Simulation summary

At the RPBE//r2SCAN+rVV10 level, the ligand transfer F* + SiCl(CH3)3 → Cl* + SiF(CH3)3, which hands Cl to a top Al atom (originally bonded to 2 O and 2 F) on surface-fluorinated α-Al₂O₃(0001), 10.2 F nm⁻² (1.37 nm² surface cell) (remark: not checked against measurements; the starting site has a lower form) shows an energy of the most stable bound configuration located relative to reactants at infinite separation of -0.25 eV and a reaction energy from the deepest bound state found to the separated products of 0.15 eV.
At the HSE06-D3(BJ)//r2SCAN+rVV10 level, the reaction SiH3(g) + H* → SiH4(g) (abstraction by a radical) at a surface Sn atom next to Ge on hydrogen-covered germanium (001) 2×1 surface (2.56 nm² surface cell) (remark: not checked against measurements) shows an energy of reaction between isolated reactants and isolated products of -1.17 eV, a reaction energy from separated reactants to adsorbed products, before desorption of -1.50 eV and a desorption energy E_des (gaseous product) of 0.33 eV.
At the DD-PBE0 on r2SCAN geometries level, an excess Ni atom in non-crystalline Ta₃N₅ (charge state 0, ground-state site in each structural model, averaged over models) (remark: not checked against measurements; a learned potential made the glass; charge or spin leaves the guest in some cells; an electronic state is unsure) shows an E_sol vs. isolated Ni atom of -4.12 eV.
At the PBEsol on r2SCAN+rVV10 geometries level, a wurtzite-type AlN(0001) capacitor with Ti-terminated TiN(111) electrodes at zero bias (8 cation planes thick, rock-salt TiN strained to fit the film, abrupt single-domain model, with 2/3 N added for each outermost cation at its top interface) (remark: not checked against measurements; an electrode reconstructed) shows a difference in average electron barrier height of the two interfaces (polarization up minus down) of -0.20 eV and an energy per unit area for upward polarization relative to downward of -3.32 J/m2.
At the r2SCAN+rVV10 level, one H₂O molecule on a free-standing h-BN sheet one atomic layer thick with a hole made by removing 16 atoms in four pyrene-fused rings, its 10 edge atoms each bearing a single H (relaxed defect asymmetric between its two sides, one designated the upper) (remark: r2SCAN+rVV10 missed its lab check on the few such cases measured) shows a signed depth of the upper-side physisorption well (negative if bound) of -0.360 eV.
At the rev-vdW-DF2 level, BH₃ adsorbed on Rh(111) precovered with 1.3 hfac per nm² (1.57 nm² cell, hfac: hexafluoroacetylacetonate) shows a net adsorbate charge (Bader partitioning of the electron density) of -0.02 e, a ΔΦ_ads of -0.07 eV and a highest-frequency harmonic mode of the adsorbate of 1911 1/cm.
According to optB86b-vdW on r2SCAN geometries, Cd diffusing by the vacancy mechanism in Ta₂N in P3̄1m (substituting for Ta, as a complex with a vacant Ta site) (remark: not checked against measurements; activation energies built on it missed their lab check) has an in-plane migration barrier, (001) plane of 3.88 eV, an upper bound on the migration barrier for three-dimensional diffusion of 4.43 eV and an energy of the highest solute–vacancy exchange transition state above the lowest-energy solute–vacancy pair of 0.92 eV.
According to rev-vdW-DF2//r2SCAN+rVV10, SiH₂Cl₂ on the 2×1 reconstructed Si(100) surface terminated by one Br per dimer atom (molecular adsorption, coverage 0.85 nm⁻²) (remark: not checked against measurements) has an energy of adsorption, negative when adsorption is favorable of -0.24 eV.
According to rev-vdW-DF2, the reaction Zr(N(CH3)2)2* + H* → Zr(N(CH3)2)* + HN(CH3)2* on Al-terminated D023-ZrAl3(110) (remark: this method missed its lab check; the saddle is only one stage's, and another may be higher; DFT didn't follow the whole path) has an E_act vs. separately adsorbed reactants of 1.41 eV.
At the r2SCAN on r2SCAN+rVV10 geometries level, the reaction Ti-O + NH3 → Ti-NH2 + H-O of one molecule with one Ti-O bond in amorphous SrTiO3 (lowest found in a search over such bonds) (remark: barely checked against measurements; a learned potential made the glass; probably about 0.2 eV too low, to judge by coupled cluster on molecules; the search is unsure in glasses with a metal; the attacked bond doesn't fully break) shows an energy of the transition state with respect to the separated reactants (free molecule and glass) of 0.42 eV.
At the ωB97M-V//ωB97X-D3(BJ) level, the gas-phase dissociation Sb(SiMe3)Cl2 → SbCl2 + SiMe3 (remark: not checked against measurements) shows a bond dissociation energy at 0 K of 2.61 eV.
According to rev-vdW-DF2, the reaction RuHCl3* → RuCl3* + H* on Al/Ru-terminated RuAl(110) (remark: this method missed its lab check) has a forward activation barrier from the adsorbed reactant of 0.33 eV.
According to r2SCAN+rVV10, antipolar orthorhombic (Pbca) HfO2 with Ti on 6.25% of the cation sites (clamped to the polar phase's (001) plane at 0% biaxial strain, in its own lowest orientation, one quasi-random Hf30Ti2O64 cell) has an average QTAIM atomic charge of Ti of 2.36 e, an average QTAIM atomic charge of Hf of 2.73 e and an average QTAIM atomic charge of O of -1.35 e.
At the PBEsol level, Hf-substituted perovskite SrZrO₃ (6 Hf on Zr sites per 8 formula units) (one quasirandom arrangement, vanishing stress tensor, sp. gr. P21/m) (remark: not checked against measurements) shows a lowest Γ-point optical phonon frequency (40-atom cell, no LO-TO splitting) of 67 1/cm and an ω_max(Γ) (optical modes, 40-atom cell, no LO-TO splitting) of 802 1/cm.
According to r2SCAN-D4//ωB97X-D3(BJ), the gas-phase dissociation CoH(iPr-amd) → Co(iPr-amd) + H (iPr-amd: N,N'-diisopropylacetamidinato) (remark: not checked against measurements) has a bond dissociation energy at 0 K of 3.03 eV.
According to PBEsol, diffusion of the interstitial C in bulk C54 TiSi2 (remark: the same calculation in r2SCAN missed its lab check) has a migration barrier Em of 0.94 eV.
At the r2SCAN with semicore states level, an O atom (bonded to 4 Zn at 1.95 to 2.08 Å) in amorphous In-Zn oxide (In:Zn = 1:5) (defect-free, quenched sample 3) (remark: such values missed their lab check; a learned potential made the glass) shows a ¹⁷O QCC (C_Q) of 2.55 MHz.
At the HSE06 level, Ca on La's site in cubic La2O3 in Ia-3 (on the 24d site with 6 O neighbours at a mean 2.45 Å) (remark: r2SCAN misplaces the host's 4f levels; a charge may not be stable; the host's gap may be too narrow; not checked against measurements) shows a trap level Et − Ev (2+/+) of 0.26 eV and a trap depth Ec − Et (2+/+) of 4.69 eV.
At the r2SCAN level, a Ga atom (bonded to 4 O; 2.89 Å from the defect) at interstitial H (charge -1; as H on metal; nearest metals Zn at 1.6 Å, Zn at 1.7 Å, Zn at 2.8 Å, Zn at 2.8 Å and Ga at 2.9 Å) in amorphous In-Ga-Zn oxide (In:Ga:Zn = 1:3:6) (remark: such values missed their lab check; a learned potential made the glass; usually not the lowest form at this charge; includes a lasting rearrangement of the glass) shows a ⁷¹Ga NMR quadrupolar coupling parameter C_Q of -11.4 MHz and an asymmetry parameter η of the electric field gradient tensor of 0.61.
According to PBEsol on rescaled r2SCAN geometries, a freestanding NW (wire axis ∥ [101̄0], D = 0.42 nm) of Ti in P6₃/mmc (4 atoms per unit cell, T = 300 K, transport along the wire axis) (remark: not checked against measurements) has a ballistic-limit conductance (chemical potential shift Δμ = -0.2 eV) of 3.02 G₀, a ballistic-limit conductance (chemical potential shift Δμ = -0.1 eV) of 3.41 G₀, a ballistic-limit conductance (chemical potential shift Δμ = +0.1 eV) of 3.70 G₀ and a ballistic-limit conductance (chemical potential shift Δμ = +0.2 eV) of 3.10 G₀.
According to r2SCAN, an O atom (bonded to 1 In, 1 Ga and 2 Zn; 3.17 Å from the defect) at interstitial H (charge -1; as a hydroxyl; nearest metals In at 2.4 Å, In at 2.6 Å, Zn at 2.6 Å, Zn at 2.8 Å and Ga at 2.9 Å) in a-InGaZnO₄ model prepared by cooling at 270 K/ps (remark: such values missed their lab check; a learned potential made the glass; it may ionize in a larger cell; metals trap two of the electrons, and in HSE06 such forms are almost never as stable as charge +1; includes a lasting rearrangement of the glass) has a ¹⁷O QCC (C_Q) of -3.28 MHz and an asymmetry parameter η of the electric field gradient tensor of 0.45.
At the r2SCAN with a full core hole level, an O atom (neighbours Ga at 1.81 Å (which has 4 O), Zn at 1.91 Å (4 O), Zn at 2.01 Å (4 O)) in amorphous Ga-Zn oxide (Ga:Zn = 1:5) (defect-free, quenched sample 2, 1 eV broadening, energy scale calibrated to ZnO's measured peak) (remark: such values missed their lab check; a learned potential made the glass) shows a leading-edge position of the O K-edge XAS at σ_abs = 0.25 Mb of 532.07 eV, an absorption-weighted mean photon energy ⟨E⟩ at the O K edge from 528 to 548 eV of 538.41 eV, an oxygen K-edge absorption peak energy (1st of 2 peaks) of 536.1 eV and an energy position of oxygen K-edge XANES peak 2 of 2 of 545.7 eV.
According to HSE06, Nb_{Mg} in MgO (spin state with total moment 1 μB for defect charge +2 and 2 μB for defect charge +1) has a ΔQ in the one-dimensional configuration coordinate diagram (+2/+1) of 1.08 amu^½ Å and a maximum atomic displacement between charge states +2 and +1 of 0.11 Å.
According to r2SCAN ΔSCF, the O_{P}–O_{P} complex in InP (charge 0, atom: O with 4 In at 2.20 to 2.70 Å, part of the defect) (remark: such values missed their lab check; one k-point can split like atoms by about 0.3 eV) has an O 1s BE shift referenced to the oxygen-on-phosphorus defect with charge +1 of -0.81 eV, an initial-state O 1s binding-energy shift with respect to the O_P defect with charge +1 of -0.94 eV and a final-state component of the O 1s CLS (vs. O_P with q = +1) of 0.13 eV.